Computed values

Within PBE, the (110) Fe2PtPd surface [Pmmm] (slab thickness = 6.6 Å) is found to have a surface energy σ of 1.7 J m-2.
Within LDA+U, a 2D sheet of FeOCl [Pmmn] (3 monolayers) (remark: not the ground state) is found to have a largest atomic spin magnetic moment of 4.213 μB.
the (100) Hf3ZrN4 surface [Imm2] (slab thickness = 7.9 Å) was studied in r2SCAN, where its density of states N(E) averaged over approximately E_F ± 0.2 eV equals 0.535 states/eV per atom.
The (11-20) surface of Si2CGe [P3m1] (3.5 Å film) was studied in PBE, where its surface energy σ equals 0.3 J m-2.
Within SevenNet-l3i5 (machine-learned potential), the (010) Bi4PO4Cl surface [C2/m] (slab thickness = 7.8 Å) is found to have a surface energy σ of 0.4 J m-2.
Within PBE+D3(BJ), a 2D sheet of WMoS4 [Pmma] (2 monolayers) is found to have an electron affinity of 4.1 eV.
Within PBEsol, GaAl2As2P [P3m1] is found to have a V/N of 22 A^3/atom.
Within PBE+D3(BJ), a 2D sheet of BiSbI6 [R3] (2 monolayers) is found to have a cleavage energy E_cl of 0.2 J m-2.
A Sb-for-Ge substitution (SbGe) (site 1 of 2) in Ge5SiN8 [I-4] (1 in every 10 substituted) was studied in PBEsol, where its unit cell dimension a equals 6.875 Å, its c lattice constant equals 6.736 Å, its avg. dopant–NN distance (4 neighbors) equals 2.081 Å and its relative variation of the volume per atom equals 3.529 %.
A Mn-for-Cu substitution (MnCu) (site 1 of 2) in kesterite Cu2ZnGeSe4 (Mn doping level: 25%) was studied in TPSS, where its total spin magnetic moment of the cell equals 4.094 μB and its largest atomic spin magnetic moment equals 3.791 μB.
Within r2SCAN, the (11-20) surface of GaAlAsSb [P3m1] (6.3 Å film) is found to have a surface energy σ of 0.6 J m-2.
A neutral O vacancy (VO) (next to 2 Zr) in HfZrO4 [P-4m2] (supercell size: 24 atoms) was studied in AM05, where its calculated width of the largest electronic gap close to E_F equals 2.797 eV and its calculated HOMO-LUMO gap equals 1.023 eV.